Task: estimate the DFT (r2SCAN) result for the (001) facet of monoclinic Li$_{2}$TiO$_{3}$ (a half layer of Li termination above 3 O).
Answer: tensile surface stress τ averaged over in-plane directions -1.4 N/m

Q: What does DFT (r2SCAN) give for the (010) facet of Y$_{5}$Co$_{5}$Ga intermetallic (Cmcm) (3 Y termination above 2 Co)?
A: The tensile surface stress τ averaged over in-plane directions is 1.7 N/m.